Calculated properties

elementary step Ni(CH2CHCH2)* + * → Ni* + CH2CHCH2* on Ni(111) by rev-vdW-DF2 => Ni-C bond length in the transition state (breaking bond) 2.65 Å, imaginary frequency of the transition state (magnitude, rigid slab) 52 1/cm, transition-state net Bader charge of the adsorbate -0.16 e, zero-point vibrational energy correction to the forward reaction barrier -0.05 eV
a shorted capacitor of wurtzite Zn0.67Mg0.33O (0001) between C-ended TiC(111) electrodes, 8 cation planes thick, ordered alloy with zigzag chains of the rarer cation, rock-salt TiC strained to fit the film, single domain by r2SCAN+rVV10 (remark: not checked against measurements) => mean out-of-plane polar shift between the cation and anion sublattices in the bulk 0.61 Å
wurtzite aluminium nitride (space group #186), N-site C paired with Al-site Li (C_N–Li_Al), q = 0, S = 1/2, approximate Cs symmetry by DD-PBE0 on HSE06 geometries (remark: this charge is never the stable one) => total aluminum spin population 0.15 electrons, total carbon spin population 0.59 electrons, total lithium spin population 0.00 electrons, total nitrogen spin population 0.26 electrons
clean Rh(111), surface Rh atom (bonded to 9 Rh, and to Si of the adsorbate; level with the adsorbate-free surface's top heavy atom; one of 2 alike) beside the adsorbed product of the step SiH2Cl* → SiH2* + Cl* (earlier: SiH2Cl2 dissociates at its bond to Cl), adsorption density 1.01 nm⁻² by PBEsol ΔSCF on r2SCAN+rVV10 geometries (remark: its lab check passed, but had no case like this; the product may have lower forms) => E_B(Rh 3d5/2) (E_F = 0, calibrated to one experimental line) 306.86 eV, Rh 3d5/2 BE shift from the substrate signal -0.35 eV
hexagonal gallium mononitride, Ga-site Mn paired with N-site P (Mn_Ga–P_N), q = +2, S = 1, approx. C3v by PBEsol on HSE06 geometries => total gallium spin population 0.13 electrons, total manganese spin population 1.78 electrons, total nitrogen spin population 0.09 electrons, total phosphorus spin population -0.01 electrons
a-HfO2/a-SiO2 stack, Hf atom (bonded to 6 O at 1.98 to 2.13 Å; 3.5 Å from the defect's centre; 3.4 Å into the amorphous HfO2 from the interface) at interstitial H (charge +1; 5.8 Å into the amorphous HfO2 from the interface) in a stack by HSE06 ΔSCF (remark: atoms' shifts narrowly missed their lab check; one small model of the interface; the frozen core made Hf's shifts 21% too large in test molecules) => XPS binding-energy shift of Hf 4f from the same atom's defect-free value 0.14 eV
gaseous CoOF, name: fluorooxocobalt by G0W0@ωB97X-D3(BJ)//ωB97X-D3(BJ) (remark: not checked against measurements) => binding energy of occupied level 7, counted from the highest, with levels of like energy grouped 14.7 eV, binding energy of occupied level 8, counted from the highest, with levels of like energy grouped 15.5 eV, binding energy of occupied level 9, counted from the highest, with levels of like energy grouped 15.8 eV, binding energy of occupied level 10, counted from the highest, with levels of like energy grouped 16.4 eV, binding energy of occupied level 11, counted from the highest, with levels of like energy grouped 17.0 eV, binding energy of occupied level 12, counted from the highest, with levels of like energy grouped 27.9 eV
zinc-blende Si0.5Ge0.5, Ge-site B paired with a missing Ge atom (B_Ge–v_Ge), ordered alloy, total magnetic moment 1 μB for q = 0 and 0 μB for q = -1 by HISS (remark: the same atoms are lower as another defect; the spin is unsure; a lower electronic state was found; such values missed their lab check) => Franck–Condon energy E_FC in final charge state 0, from the ground-state geometry of initial charge state -1 0.34 eV, Huang–Rhys factor on the q = 0 potential energy surface, starting from the q = -1 structure 21, effective vibrational energy ħΩ of the charge 0 state along the 0/-1 configuration coordinate 16 meV, Franck–Condon energy E_FC in final charge state -1, from the ground-state geometry of initial charge state 0 0.28 eV, Huang–Rhys factor on the q = -1 potential energy surface, starting from the q = 0 structure 19, effective vibrational energy ħΩ of the charge -1 state along the 0/-1 configuration coordinate 15 meV
pristine RuAl(110), ordered monolayer of the alcohol C18H38O (R-OH → RO* + ½ H2, R = octadecyl), surface density 3.99 molecules per nm², 1 in each cell by rev-vdW-DF2 (remark: this kind of calculation missed its lab check; r2SCAN+rVV10's magnetism here may be an artefact; such tilts were far too large) => inclination of the molecular tails to the surface normal 45 °
baddeleyite (zirconium(IV) oxide), Zr-site Ni (Ni_Zr), charge +1, spin 1/2, about C1 symmetry, nucleus: Ni with 6 O at 1.84 to 2.05 Å, part of the defect, 1.93 Å from the atom with the most spin by DD-PBE0 on HSE06 geometries (remark: transition-metal guests' couplings missed their lab check; a lower, rearranged state exists; much of the isotropic part may be the PAW potential's error; the orbital term is left out, and may be large) => A_iso(⁶¹Ni) 17.2 MHz
tetragonal strontium titanium trioxide (space group #140), Ti-site Mn (Mn_Ti), charge -1, spin 2, about C1 symmetry, nucleus: Ti with 6 O at 1.83 to 2.04 Å, 3.91 Å from the atom with the most spin by r2SCAN on HSE06 geometries (remark: some of the distortion may be the host's own) => Voronoi atomic spin population ρ 0.030 electrons
indium monoarsenide (space group #216), under (001)[100] shear, all other stress components relaxed by r2SCAN => shear-induced dilatation at 21% shear strain -0.2 %, shear-induced dilatation at 24.5% shear strain -0.4 %, shear-induced dilatation at 28% shear strain -0.9 %, shear-induced dilatation at 29.8% shear strain -1.3 %, shear-induced dilatation at 30.6% shear strain -1.6 %
Si2N2O (space group Cmc21), vacancy of Si, in its lowest form at each charge by r2SCAN (remark: a doubtful state; not checked against measurements) => charge-state +1 relaxation volume, Fermi level pinned to the valence band edge -11.9 Å³, relaxation volume ΔV_rel of the +1 charge state, Fermi energy at the conduction band edge -1.3 Å³
nitrogen vacancy (V_N) in the vicinity of the SiO2/GaN(1-100) interface, interface 2, 1.8 Å into GaN, 4×Ga coordination by r2SCAN (remark: one site in one model; the defect moves or rebonds away from this site; its rebonding leaves an atom further out short of a bond; not converged with the cell's size; a charge may be bound only by the small cell; the same calculation in HSE06 missed its lab check) => disproportionation energy U_eff for 2 D^q → D^(q+1) + D^(q−1), q = +2 -1.22 eV
gaseous ZnMe, name: methylzinc by G0W0@ωB97X-D3(BJ)//ωB97X-D3(BJ) (remark: not checked against measurements) => binding energy of occupied level 1, counted from the highest, with levels of like energy grouped 7.3 eV, binding energy of occupied level 2, counted from the highest, with levels of like energy grouped 10.2 eV, binding energy of occupied level 3, counted from the highest, with levels of like energy grouped 11.2 eV, binding energy of occupied level 4, counted from the highest, with levels of like energy grouped 13.8 eV, binding energy of occupied level 5, counted from the highest, with levels of like energy grouped 16.7 eV, binding energy of occupied level 6, counted from the highest, with levels of like energy grouped 16.8 eV
amorphous indium gallium zinc oxide with an atomic ratio of In:Ga:Zn = 1:4:1, O atom (bonded to 2 Ga and 1 Zn; 3.00 Å from the defect) (the higher in coupling of 2 such) at an O vacancy holding one H (charge +1; as H on metal; the missing O was bonded to 1 In, 2 Ga and 1 Zn; nearest metals Ga at 1.8 Å, In at 2.3 Å, Ga at 2.8 Å, Zn at 2.9 Å and Zn at 3.2 Å) by r2SCAN (remark: such values missed their lab check; a learned potential made the glass) => ¹⁷O NMR quadrupolar coupling parameter C_Q 5.78 MHz, quadrupolar asymmetry parameter η_Q 0.58
amorphous InGaZnO4 with 6.9 OH per nm², Cl atom (in Cl4Ta; bonded to Ta; accepting an H bond from O; one of 2 alike) of reacted TaCl5 (split into Cl4Ta (on In and O) and Cl (on Ga)), coverage 0.86 per nm² by HSE06 ΔSCF on r2SCAN+rVV10 geometries (remark: not checked against measurements; one small patch, and a learned potential made the glass; the surface is metastable, as it has a lower form; other products may be lower) => Cl 2p3/2 core-level shift vs. the mean of the 5 Cl atoms bonded to Ta in gas-phase TaCl5 -2.41 eV
monoclinic HfO2(-111) after fluorination to a coverage of 18.3 F/nm², one impact of a neutral 25 eV F atom, impinging along the normal, aimed 0.1 Å from the highest Hf, with the line 0.54 Å from an F atom 1.8 Å over the top and 0.10 Å from an Hf atom in the top level, surface at 0 K, depths below the host's highest atom (above it negative) by r2SCAN molecular dynamics (remark: one trajectory, not a mean) => E_kin of the slab at 0.6 fs 0.00 eV, E_kin of the slab at 4.5 fs 0.00 eV, E_kin of the slab at 8.5 fs 0.01 eV, E_kin of the slab at 12.9 fs 1.63 eV, E_kin of the slab at 14.4 fs 4.03 eV, E_kin of the slab at 19.7 fs 14.11 eV
clean (001) surface of Si0.25Ge0.75, 2×1-reconstructed, band of the Si-Si stretch of SiH bonded to two Cl and Si (mixed with the symmetric Si-Cl stretch of Cl bonded to Si; motion of the slab's own bonds; one mode per cell) at the reacting site after the step SiH2Cl2(g) → SiHCl2* + H* (at the two atoms of one dimer (bare Si and bare Si)), 2.5 nm² supercell by PBEsol (remark: the product may have lower forms) => mean bond length ⟨r⟩ of the stretching bonds 2.326 Å
rutile tin(IV) oxide (space group #136), Sn-site Ca (Ca_Sn), spin magnetic moments of 3 and 2 μB in charge states +1 and 0, respectively by HSE06 (remark: the spin is unsure; such energies were too low in their lab check) => vertical emission energy for radiative electron capture at charge state +1 1.39 eV, vertical absorption energy for exciting a valence band electron to the defect at charge +1 1.47 eV
amorphous Ga-Zn oxide (Ga:Zn = 2:1), O atom (bonded to 2 Ga and 1 Zn; 3.14 Å from the defect) at interstitial H (charge -1; as H on metal; nearest metals Ga at 1.6 Å, Zn at 2.1 Å, Zn at 2.8 Å, Ga at 2.9 Å and Zn at 3.5 Å) by r2SCAN (remark: such values missed their lab check; a learned potential made the glass; usually not the lowest form at this charge; includes a lasting rearrangement of the glass) => ¹⁷O NMR quadrupolar coupling parameter C_Q 5.27 MHz, quadrupolar asymmetry parameter η_Q 0.78
clean W(110), band of the symmetric Mo-C stretch of C bonded to Mo and O (one mode per cell) at the reacting site after the step Mo(CO)6 → Mo(CO)5* + CO*, 1.1 nm² supercell by r2SCAN+rVV10 (remark: not checked against measurements; the product may have lower forms) => out-of-plane IR intensity per cell 4.6 km/mol
cleavage of the Si-N bond in SiH(OH)2-NHSiH3 (Si3N4 cluster model) by aqueous HF in the presence of H3PO4, extra explicit H2O: 3, etchant: 1 mol/L, preassociated, mechanism: associative by ωB97M-V/C-PCM//B3LYP-D4 (remark: this method missed its lab check; no saddle was found, so a constrained structure stands in for it) => Gibbs free energy change ΔG on going from the separated reactants to the second TS (Si–N scission) at 25 °C -8.2 kJ mol⁻¹
amorphous indium gallium zinc oxide with an atomic ratio of In:Ga:Zn = 2:1:2, Ga atom (bonded to 4 O; 3.42 Å from the defect) at an O vacancy holding one H (charge +1; as H on metal; the missing O was bonded to 3 In and 1 Zn; nearest metals In at 1.8 Å, Zn at 2.0 Å, In at 2.2 Å, Ga at 3.5 Å and Zn at 3.7 Å) by HSE06 on r2SCAN geometries (remark: such values missed their lab check; a learned potential made the glass; includes a lasting rearrangement of the glass) => C_Q(⁷¹Ga) -9.4 MHz
hydroxylated α-cristobalite SiO2(101) (single silanols, 4.9 OH/nm²), C atom (in C3H9ClSbSiTe; bonded to 3 H and Si; one of 3 alike) of the adsorbed product of the step O-SbCl2* + Te(SiMe3)2 → O-SbCl(Te(SiMe3))* + SiMe3Cl (earlier: SbCl3 binds at O-H and loses Cl as HCl), adsorption density 0.61 nm⁻² by r2SCAN on r2SCAN+rVV10 geometries (remark: the product may have lower forms) => atoms-in-molecules (AIM) charge on C in the ground state -0.76 e, difference between the highest and lowest initial-state C 1s shifts of like atoms 0.14 eV
first intermediate in the aqueous cleavage of the Si-O bond of Si(OH)3-OSO2OH (a cluster model of SiO2 in sulfuric acid) by H3PO4 with H3O⁺, 3 further explicit waters, etchant at 1 mol/L, its parts already together, associative path; at this point: adduct by ωB97M-V/SMD//B3LYP-D4 => WBI(Si–O_leaving) 0.62, charge of the central Si in Knizia's intrinsic atomic orbital scheme 1.90 e, leaving-oxygen IAO charge -0.95 e
V_Si near the SiO2/Si0.75Ge0.25(110) interface (Si0.75Ge0.25 pseudomorphic to Si), 6.5 Å into Si0.75Ge0.25 from interface 2, local environment 2 Ge + 2 Si by HISS (remark: one site in one model; one charge is only metastable; a nearby site is lower; a lower state of another sort isn't counted; the same calculation in HSE06 missed its lab check) => (-1/-2) charge transition level above the VBM of Si0.75Ge0.25 1.27 eV
orthorhombic-phase Hf0.5Zr0.5O2 with TiN(111) top and bottom electrodes, Ti vacancy (in the electrode's outer plane that the polarization points towards; nearest its centre are Zr at 0.2 Å, N at 2.1 Å and N at 2.2 Å) in a stack by PBEsol on r2SCAN geometries (remark: atoms' shifts narrowly missed their lab check; one small model of the interface; atoms move off their sites; the stack's own moments are left out) => defect-induced initial-state Zr 3d core-level shift for one atom 3.1 Å from the defect center 0.24 eV, initial-state ΔBE(N 1s) due to the defect (avg. of 2 atoms, 3.6 Å from defect center) 0.05 eV
gaseous Ni(CO)(N2), name: carbonyl(dinitrogen)nickel by binary-encounter-Bethe (BEB) theory on G0W0 levels//ωB97X-D3(BJ) (remark: not checked against measurements) => ionization rate constant K_iz for Maxwellian electrons at T_e = 2 eV 7.4e-16 m³/s, ionization rate constant K_iz for Maxwellian electrons at T_e = 3 eV 3.7e-15 m³/s, ionization rate constant K_iz for Maxwellian electrons at T_e = 5 eV 1.7e-14 m³/s, ionization rate constant K_iz for Maxwellian electrons at T_e = 10 eV 7.3e-14 m³/s
reaction HBr* → Br* + H* on Si/Ti-terminated C54-TiSi2(131) (axes a < b < c) by harmonic transition-state theory on rev-vdW-DF2 (remark: this method missed its lab check on barriers; probably too high; no saddle, as the path falls straight to the products) => log10 of the backward rate constant in site⁻¹ s⁻¹ at 300 °C and unit coverages -0.7, log10 of the reaction probability per incident gas molecule at 300 °C 0.0
Ge(111):H (1 H per top Ge), etch step (*Ge)SiBr3 + HF(g) + H2O(g) → *GeH + H2O(g) + SiBr3F(g) (HF breaking the last Si-Ge back bond, with H2O as the proton's relay), 1.25 nm² supercell by r2SCAN+rVV10 (remark: this method missed its lab check on barriers; a higher saddle may lie on the way; the saddle covers only a later part of the step) => activation energy from the adsorbed state 1.65 eV, barrier height relative to the separated reactants 0.81 eV
layered hexagonal (held flat) GaN with Be on 16.7% of the cation sites and Ge on 16.7% of the cation sites, stress-free, one quasi-random Ga32Be8Ge8N48 cell by r2SCAN+rVV10 => mean atomic charge of Ga from Bader analysis 1.70 e, mean atomic charge of Be from Bader analysis 1.74 e, mean atomic charge of Ge from Bader analysis 2.09 e, mean atomic charge of N from Bader analysis -1.77 e